Computed values

The (110) surface of Ti4IrCu [P4/mmm] (8.5 Å film) was studied in HSE06, where its electron work function equals 4.09 eV.
Within PET-OMat-S (machine-learned potential), Nb16CuPt [Cmmm] is found to have a polycrystalline transverse sound velocity of 2.002 km s⁻¹ and a Debye temperature derived from elastic moduli of 258.2 K.